First-principles data

Formula; Space group; Case; Theory; Theoretical lowest direct band-gap energy E_dir [eV]
LiSeAsS; No. 8; (010) surface, 13.2 Å thick; HSE06; 1.053